clean Cu(111), reaction Ru(EtCp)2 → C14H17Ru* + H* (by C-H scission; Ru(EtCp)2 = bis(ethylcyclopentadienyl)ruthenium) at a full inhibitor layer of pivalic acid (bound by tBuCOOH → C5H9O2* + ½ H2; 3.4 per nm²), surface cell area 1.48 nm², p = 10 Pa by transition-state theory on r2SCAN+rVV10 (remark: not checked against measurements; an unconfirmed saddle; the inhibitors move aside, over an unknown barrier; with estimated vibrations) -> Arrhenius activation energy of the reaction from the adsorbed state (250 °C) 1.83 eV, log10 of the prefactor of the reaction from the adsorbed state in s⁻¹ (250 °C) 13.9, log10 of the rate constant of the reaction from the adsorbed state in s⁻¹ (250 °C) -3.8, log10 of the reverse rate constant in s⁻¹ (250 °C) 9.9, log10 of the reaction probability per collision (250 °C) -17.8
zinc blende Si0.5Ge0.5 in No. 216, C_{i}, an ordered alloy, charge -1, spin 1/2, about Cs symmetry, nucleus: Si with 1 C at 1.78 Å and 3 Ge at 2.37 to 2.51 Å, 2.79 Å from the atom with the most spin by HSE06 (remark: the isotropic part lacks core polarization) -> principal ²⁹Si hyperfine value (smallest in size) -46.0 MHz, principal ²⁹Si hyperfine value (middle in size) -47.2 MHz, principal ²⁹Si hyperfine value (largest in size) -49.1 MHz
zinc blende SiC, V_{C}, 3C polytype, charge +1, spin 1/2, about Cs symmetry, nucleus: Si with 4 C at 1.88 to 1.89 Å, 5.44 Å from the atom with the most spin, mean of 4 alike by DD-PBE0 on HSE06 geometries -> net spin on the atom (in its Voronoi cell) 0.008 electrons
the gas-phase dissociative electron attachment e⁻ + Mg(NH2)(OiPr) → Mg(NH2)⁻ + OiPr by r2SCAN-D4//ωB97X-D3(BJ) (remark: not checked against measurements) -> thermochemical threshold energy at 0 K 2.98 eV
amorphous In-Ga-Zn oxide (In:Ga:Zn = 3:1:2), In atom (with a share of the trapped electrons; neighbours O at 2.18, 2.18, 2.25, 2.38 and 2.52 Å; nearest metal Zn at 3.23 Å; 5.09 Å from the defect) at interstitial H (charge -1; as a hydroxyl; nearest metals Ga at 2.5 Å, In at 2.8 Å, Zn at 2.8 Å, Zn at 3.2 Å and Ga at 3.3 Å) by LAK on r2SCAN geometries (remark: such values missed their lab check, which had only other elements; a learned potential made the glass; it may ionize in a larger cell; metals trap two of the electrons, and in HSE06 such forms are almost never as stable as charge +1; the sign means little, as η is near 1) -> quadrupole coupling C_Q of ¹¹⁵In -169 MHz, field-gradient asymmetry η 0.81
isolated Cl⁰–Cs⁰ atom pair, zero of energy at infinitely separated atoms, lowest electronic state obtained by scalar-relativistic ωB97M-V (remark: not checked against measurements) -> interaction energy (2 Å apart) 1.614 eV, interaction energy (2.2 Å apart) -1.724 eV, interaction energy (2.4 Å apart) -3.472 eV
a free-standing (100) film of 6 cation layers cut from monoclinic (P21/c) Hf0.5Zr0.5O2, Hf and Zr in alternate planes, at +3% biaxial strain, bare by r2SCAN+rVV10 (remark: the same calculation in HSE06 missed its lab check; the k-mesh can miss a band edge) -> ionisation energy (from the bulk band edge, mean of both faces) 7.82 eV
an extra Ge atom in hydrogenated amorphous silicon nitride (SiN:H) with 20% H, charge +4, Fermi level at mid-gap, mean over cells' lowest sites by r2SCAN (remark: not checked against measurements; the glass is a bond-switching model; the guest binds to a flaw of the glass in some cells) -> solution energy (against bulk Ge) 8.91 eV, solution energy (against a free Ge atom) 5.04 eV
clean Ru(0001), reaction RuO4 → RuO3* + O* at a full inhibitor layer of aniline (bound by aniline → C6H6N* + ½ H2; 1.9 per nm²), 1.57 nm² periodic slab model by r2SCAN+rVV10 (remark: not checked against measurements) -> reaction energy (from the separated reactants to the adsorbed products) -6.00 eV
Ba(Hf) substitutional point defect at the 180° domain wall with (010) wall plane in FE orthorhombic Pca2_1 Hf0.5Zr0.5O2, Pbca-like DW, reversed tetragonal mode, in-register polar layers, c-layered cations, q = -2, defect at nonpolar parent position (0, 0, 0), A_DW = 53 Å² per defect, DW motion via the through-cation-plane O path by r2SCAN+rVV10 (remark: not checked against measurements) -> barrier for the same area of wall without the defect 0.743 eV
body-centered cubic Mo, Mn_{Mo}-V_{Mo} complex, at the energy minimum of the migration path by RPBE (remark: a rival form or path lies close; a doubtful electronic state; the same calculation in PBEsol missed its lab check) -> isotropic principal value of the elastic dipole (positive if it expands the crystal) -12.5 eV
a-In-Ga-O (cation ratio In:Ga = 3:1), H atom (of a hydroxyl; nearest O at 0.983 and 1.77 Å; its O has In at 2.10 Å (which has 4 O), In at 2.21 Å (6 O)) at interstitial H (charge -1; as a hydroxyl; nearest metals In at 2.6 Å, In at 2.8 Å, In at 2.8 Å, In at 2.9 Å and Ga at 3.0 Å) by r2SCAN (remark: such values missed their lab check, which had only other elements; a learned potential made the glass; the structure isn't a minimum in HSE06; it may ionize in a larger cell; metals trap two of the electrons, and in HSE06 such forms are almost never as stable as charge +1; includes a lasting rearrangement of the glass) -> quadrupole coupling C_Q of ²H 0.236 MHz, field-gradient asymmetry η 0.06
otherwise clean Si(001)-2×1 with one Sn atom in the nearest like top site not bonded to the site, reaction H* + H* → H2(g) (recombinative desorption) at neighbouring atoms of two dimers in one row (Si-H and Si-H), 2.36 nm² simulation cell by HSE06-D3(BJ)//r2SCAN+rVV10 (remark: not checked against measurements; a bare dimer is flat rather than buckled in some state) -> reaction energy (to the separated products) 1.81 eV, reaction energy (to the adsorbed products, before desorption) 2.09 eV
the gas-phase dissociative ionization e⁻ + SiCl(NMe2)2 → SiCl(NMe2) + NMe2⁺ + 2 e⁻ by B2GP-PLYP-D3(BJ)//ωB97X-D3(BJ) (remark: not checked against measurements; a ground state's spin is unsure; the ion is taken intact, though it has a lower isomer) -> thermochemical threshold energy at 0 K 10.77 eV
bare anatase TiO2 (001) slab, etch step CF4(g) → CF3 (on 1 O and 1 Ti) + F (on 1 Ti) (CF4 breaking its C-F bond), in-plane supercell area: 1.28 nm2 by RPBE//r2SCAN+rVV10 (remark: not checked against measurements) -> adsorption energy before reaction (negative if bound) 0.27 eV, reaction energy (from the separated reactants to the product) -1.79 eV
a 3-atom Rh cluster on W(110), unreacted with the surface by r2SCAN+rVV10 (remark: this method missed its lab check) -> energy of the heaped or upright form less the flat-lying form 3.80 eV
thermal ALD of CuAl2 on Al-terminated θ-CuAl2(001) from Cu(hfac)(vtms), then Al(CH3)3, then H2, doses: 10 Pa for 2 s then 100 Pa for 10 s then 100 Pa for 10 s, with 5 s purges, hfac: hexafluoroacetylacetonate, vtms: vinyltrimethylsilane, SiC5H12 by a mean-field microkinetic model on r2SCAN+rVV10//rev-vdW-DF2 (worse than guessing on published processes) (remark: this model missed its lab check; the model has no sink for the precursor's carbon, so any that stays limits growth; saturation is unsure, as dense layers rebuild the surface; the cycles deposit an excess of the co-reactant's metal, with solid C favoured; the co-reactant alone keeps depositing its own metal) -> net Al growth per cycle (400 °C) 69 atoms/nm², net Cu growth per cycle (400 °C) 0.082 atoms/nm²
surface reaction SiClN(CH3)2_ads → SiN(CH3)2_ads + Cl_ads on CoSi(100), Co/Si termination by rev-vdW-DF2 (remark: this method missed its lab check; the saddle has no imaginary mode on a rigid slab; an earlier saddle may be higher) -> activation barrier from the adsorbed reactant 0.43 eV
amorphous Y2Si2O7 by r2SCAN+rVV10 (remark: a learned potential made the glass) -> density 4.04 g/cm³
gas-phase dissociative ionization e⁻ + GaMe2(nBu) → GaMe(nBu) + CH3⁺ + 2 e⁻ by ωB97M-V//ωB97X-D3(BJ) (remark: not checked against measurements) -> thermochemical threshold energy at 0 K 12.98 eV
the gas-phase dissociative electron attachment e⁻ + BeCl → Be + Cl⁻ by B2GP-PLYP-D3(BJ)//ωB97X-D3(BJ) (remark: not checked against measurements) -> thermochemical threshold energy at 0 K 0.49 eV
Ti substituting for Si at the coincidence interface of C54 TiSi2(001) with Ru(0001), one antisite atom per 0.79 nm², matched at 1:3 surface cells, rotated by 29.9°, Ru strained by 2% and 1.4%, with a the shortest axis and c the longest by PBEsol (remark: not checked against measurements; an idealized interface, with no sites tried inside the Ru) -> segregation energy from a substitutional site in bulk TiSi2 (negative if bound) (most stable site) -0.77 eV
interface between hcp Re(0001) and bcc W(110), bottom layer named first, 15:14 surface-cell coincidence, residual strain ≤ 0.7%, close-packed rows at 11° to those of the preceding crystal by RPBE (remark: the same calculation in r2SCAN missed its lab check; an idealized interface) -> work of adhesion (between the lower Re and the upper W) 4.52 J/m²
amorphous Si3N4 with 4.3 NH2 and 4.3 NH per nm², etch step (*N)3Si(NH2) + HF(g) + HF(g) → (*N)2SiF(NH2) + *NH + HF(g) (HF breaking the Si-N back bond, with a second HF as the proton's relay), at a site where one Si atom starts bonded to N at 1.73, N at 1.73, N at 1.79, N at 1.79 Å, 1.16 nm² cell by rev-vdW-DF2//r2SCAN+rVV10 (remark: r2SCAN+rVV10 missed its lab check on barriers; a higher saddle may lie on the way; its edge-sharing tetrahedra may be unusually reactive; one patch of a glass that a learned potential made; one site of one small amorphous model; the saddle may be that of another motion; the surface is metastable, as it has a lower form) -> activation barrier (from the adsorbed state) 0.71 eV, transition-state energy (relative to the separated reactants) -1.00 eV, reverse barrier (from the adsorbed products) 1.56 eV, overall barrier (largest rise from any state to a later one, desorption included) 0.77 eV